DFT results

Formula  Space group  Theory  Result
tantalum(V) oxide  Pmmn, orthorhombic  r²SCAN shifted to the HSE06 gap  photon energy at which the direct absorption coefficient reaches 1 μm⁻¹ 4.78 eV; theoretical absorption onset energy minus bandgap 0.93 eV; photon energy at which the direct absorption coefficient reaches 10 μm⁻¹ 4.87 eV; coefficient of direct absorption for 589 nm light 0.00 per μm; photovoltaic efficiency limit of a 0.5 μm film from direct optical transitions 0.0 %
double perovskite LiSr2ReO6  Fm-3m  r²SCAN shifted to the HSE06 gap  photon energy at which the direct absorption coefficient reaches 10 μm⁻¹ 3.82 eV; coefficient of direct absorption for 589 nm light 0.00 per μm; photovoltaic efficiency limit of a 0.5 μm film from direct optical transitions 1.7 %
Mg2In  Immm  r²SCAN  average Bader volume of Mg 10.1 Å^3; average Bader volume of In 47.6 Å^3
TiRuIr₂  P4/mmm, tetragonal  HSE06  theoretical band-gap energy 0.00 eV
KNaCe2S4  Imma  r²SCAN+rVV10  atomic volume 26.3 Å³ per atom
LaY₂In₂  Cmcm, orthorhombic  r²SCAN  occupation n_5s per In atom 1.2; centre of gravity of the occupied In 5s states with respect to the Fermi energy -5.55 eV; occupation n_5p per In atom 2.2; centre of gravity of the occupied In 5p states with respect to the Fermi energy -1.74 eV
K2NpI4Cl2  C2/m  r²SCAN+rVV10  nearest-neighbour Np–Cl distance 2.58 Å; nearest-neighbour Np–I distance 3.00 Å; nearest-neighbour K–Cl distance 3.18 Å
potassium hexahydroxostannate(IV)  R3̄, rhombohedral  r²SCAN  conduction-band effective mass 0.44 mₑ
CaNiGeSi2  I4mm  r²SCAN  formation energy -0.47 eV/atom
C14H32Br6P2Se  P-1  r²SCAN+rVV10  Vzz(P) 10.5 ×10²¹ V/m²; ηQ(P) 0.29; Vzz(Se) -101 ×10²¹ V/m²; ηQ(Se) 0.04
UHIBr  R3m  r²SCAN+rVV10  nearest-neighbour U–H distance 2.33 Å; nearest-neighbour U–Br distance 3.03 Å; nearest-neighbour H–I distance 3.18 Å
Fe₄Al₁₃  C2/m, monoclinic  r²SCAN  avg. Bader charge (Fe) -3.78 e; avg. Bader charge (Al) 1.16 e
Li₄NpO₅  I4/m, tetragonal  r²SCAN  elastic constant C11 152 GPa; elastic constant C12 47.3 GPa; elastic constant C13 57.3 GPa; elastic constant C33 198 GPa; elastic constant C44 68.5 GPa; elastic constant C66 59.3 GPa
In2CrF8  C2/m  HSE06  theoretical min. direct gap 2.00 eV
AgAuS  P2₁/m, monoclinic  r²SCAN+rVV10  conduction-band effective mass 0.14 mₑ
Na₃AlAs₂  Ibam, orthorhombic  r²SCAN  electron mass parallel to the c-axis 0.16 mₑ; electron effective mass along the a axis 0.18 mₑ; electron effective mass along b 0.25 mₑ
Y₂Al₂Ge₂C  I4/mmm, tetragonal  r²SCAN  Vzz(Ge) 3.27 ×10²¹ V/m²; ηQ(Ge) 0.00; absolute value of eQV_zz/h at the germanium nucleus 15.5 MHz; highest-frequency Ge NQR line 2.58 MHz; Vzz(C) -2.13 ×10²¹ V/m²; ηQ(C) 0.00
Ta₄InC₂As  P6̄m2, hexagonal  r²SCAN  absorptive part ε2 of the interband dielectric function averaged from 800 to 2500 nm 29
SrCaPdAg  F4̄3m, cubic  r²SCAN  absorptive part of the interband relative permittivity at 0.5 eV 6.2; absorptive part of the interband relative permittivity at 0.75 eV 7.5; absorptive part of the interband relative permittivity at 1 eV 10; absorptive part of the interband relative permittivity at 1.25 eV 16; absorptive part of the interband relative permittivity at 1.5 eV 23; absorptive part of the interband relative permittivity at 2 eV 10
Ca4Ag2Ga  R-3m  r²SCAN  B0 32 GPa
NaAlI4  Pnma  r²SCAN+rVV10  theoretical band-gap energy 3.95 eV
Sr₃Pd₄Si₄  Immm, orthorhombic  r²SCAN  B0 86 GPa
ZrWAl  R-3m  r²SCAN  Vzz(Al) -2.54 ×10²¹ V/m²; ηQ(Al) 0.52; absolute value of eQV_zz/h at the aluminum nucleus 9.00 MHz; highest-frequency Al NQR line 2.58 MHz
Sr3HfRuO7  I4mm  r²SCAN  atomic volume 13.9 Å³ per atom